r2SCAN+rVV10 run on glassy GeSe, reaction Ge-Se + HCl → Ge-Cl + H-Se of one molecule with one Ge-Se bond, product state for one 2.55 Å Ge–Se bond chosen for a low-energy transition state, attacked Ge bonded to 2 Se, leaving Se bonded to 2 Ge with a bond angle of 107° (remark: a learned potential made the glass; the attacked bond doesn't fully break) finished: Bader charge on the attacked Ge atom = 0.87 e, q_Bader(leaving Se) = -0.24 e, Bader charge of the molecule-derived Cl = -0.63 e, Bader charge q(H) of the transferred atom = 0.00 e